* (11-20) SrLaIn surface (P63/mmc), film thickness 11.2 Å: r²SCAN E_surf 0.82 J m⁻²
* In4NPAs2 (Pm), Cd_{In} (site 1 of 4), 1 out of 16: vdW-DF2 substitution energy 0.64 eV
* (100) ScNiSi3 surface (Cmmm), film thickness 5.7 Å: GGA-PBEsol calculated energy gap 0.00 eV
* AgCd2AlSe4 (I-42m): HSE formation energy from the elements -0.77 eV atom⁻¹
* SrHF (P4/nmm), (100) surface, 14.3 Å film: MS0 E_surf 0.55 J m⁻²
* Ti2Rh8Zn3InGa2 (I4/mmm): PET-MAD-S 1.6 (machine-learned potential) B_0 172 GPa
* (110) WPd3Cu2 surface (P4/mmm), film thickness 5.9 Å: GGA-PBEsol electronic DOS in a window of about ±0.2 eV centered on the Fermi energy 0.603 states/eV per atom
* HfZr3 (Pmm2), neutral Zr interstitial, 32-atom cell, Zr-rich: GGA-PBEsol energy of formation 2.92 eV
* Ga7SeN8 (Cm), close dopant pair: HSE calculated widest gap in the density of states around E_F 1.988 eV, calculated HOMO-LUMO gap 1.988 eV, defect–defect interaction energy (negative if attractive) -1.234 eV
* CeTeCl, (001)-oriented film, approx. thickness 8 Å, Se instead of the outermost Te: HSE magnetic moment per atom 0.33 μB/atom
* Mg12PtIn3 (P4/mmm), Cd_{In} (site 2 of 2), 1 out of 6: HSE electronic DOS in a window of about ±0.4 eV centered on the Fermi energy 0.363 states/eV per atom
* PtNi2Ga (I-4m2): PET-OMat-S (machine-learned potential) elastic modulus C44 80.98 GPa, Poisson's ratio from the Hill-averaged bulk and shear moduli 0.360, polycrystalline longitudinal sound velocity 4.631 km s⁻¹, polycrystalline transverse sound velocity 2.168 km s⁻¹, Debye temperature (elastic) 310.5 K
* (110) MgNi2H3 surface (Cmce), film thickness 6.0 Å: HSE calculated energy gap 0.00 eV
* beta-WB (Cmcm): TM (remark: doubtful: it includes the strain energy of another functional's geometry) formation energy from the elements -0.43 eV atom⁻¹; vs expt.: WB (tetragonal, I41/amd): formation enthalpy -66.1 kJ/mol, or -0.343 eV/atom (298 K)
* NaAlPb2O6 (R3): DSH calculated energy gap 2.12 eV
* Ti2V3Ir (R-3m): PET-MAD-S 1.6 (machine-learned potential) G_VRH 60.79 GPa, VRH Young's modulus 162.4 GPa, elastic modulus C11 223.8 GPa, elastic modulus C12 115.6 GPa, elastic modulus C13 135.0 GPa, elastic modulus C33 276.9 GPa
* palladium(II) selenide (P42/mmc): r²SCAN electronic DOS in a window of about ±0.4 eV centered on the Fermi energy 0.439 states/eV per atom
* LaY2In3 (P4/mmm): GGA-PBEsol a 3.745 Å, lattice parameter c 11.46 Å, density 6.832 g/cm^3, mean distance to the closest neighbouring atom 3.235 Å, avg. distance from La to its 14 NNs 3.558 Å
* ordered In0.25Al0.625Ga0.125P0.75Sb0.25 (Cm): GGA-PBEsol cell volume per atom 23.7 Å³ per atom
* Nb2Ru (I4/mmm), V_{Ru}⁰, 27-site supercell: r²SCAN mean outward NN displacement Δr around the defect -0.055 Å, largest displacement magnitude among host-lattice atoms 0.057 Å
* (010) Ca5MgS6 surface (C2/m), film thickness 5.9 Å: r2SCAN+D4 E_surf 1.14 J m⁻²
* (110) TaIrZn2 surface (F-43m), film thickness 10.9 Å: GGA-PBEsol work function 4.74 eV
* ordered Si4Sn2.5Ge0.5C (Amm2): r²SCAN (remark: doubtful: the cell and its end members may not have kept one structure) excess enthalpy over a mechanical mixture of Pmm2 Si4CGe3 and Pmm2 Si4CSn3 33.16 meV/atom
* (10-10) WNi2 surface (P6/mmm), film thickness 14.0 Å: BEEF-vdW electronic DOS in a window of about ±0.2 eV centered on the Fermi energy 0.905 states/eV per atom
* (100) MgPdGa surface (I4mm), film thickness 6.5 Å: r²SCAN mean distance to the closest neighbouring atom 2.608 Å, film thickness measured between the outermost atomic centers 4.896 Å, shortest interatomic distance 2.525 Å
* Ni6SnSe2 (Cm), Ga_{Sn}, 1 out of 4: r²SCAN substitution energy -0.61 eV
* lanthanum ytterbium oxide perovskite, V_{O}⁰ (4-fold site), 40-site supercell: GGA-PBEsol mean outward NN displacement Δr around the defect 0.172 Å, largest displacement magnitude among host-lattice atoms 0.222 Å
* Mg2GaHg5Te8 (P1), close dopant pair: MS-PBEl (remark: doubtful) net μ_spin per cell 0.497 μ_B, largest local magnetic moment (spin contribution) 0.061 μ_B
* BeZn4S3Te2 (R3m), (11-20) surface, 3.9 Å film: HSE12s calculated minimum direct energy gap 3.794 eV
* (001) MgGaAs surface (C2), film thickness 7.5 Å: WC electronic DOS in a window of about ±0.2 eV centered on the Fermi energy 0.054 states/eV per atom
* (100) CdHg2Se2Te surface (Cmc21), film thickness 13.2 Å: r2SCAN+D3(BJ)-ATM calculated minimum direct energy gap 0.983 eV
* (100) AgTlI2 surface (I4/mcm), film thickness 4.1 Å: sX-LDA calculated energy gap 2.67 eV